Calculated properties

Sr2NbO4 in I4/mmm by MACE-MPA-0 (machine-learned potential) -> lowest optical-branch frequency at the BZ center (negative for an imaginary mode) 62.19 cm^-1